With r²SCAN, we obtain for a (10$\bar{1}$0)-oriented cobalt carbodiimide surface [P6$_3$/mmc] an E$_{vac}$ − E$_{VBM}$ of 5.25 eV.